At the PBEsol level, MgLaAg<sub>2</sub>Cu<sub>2</sub> [No. 164] shows an elastic constant C33 of 105.2 GPa, an elastic constant C44 of 26.06 GPa, a Poisson's ratio (Hill average) of 0.345, a longitudinal speed of sound in a polycrystal of 3.969 km/s, a transverse speed of sound in a polycrystal of 1.930 km/s and an elastic Debye temperature of 241.1 K.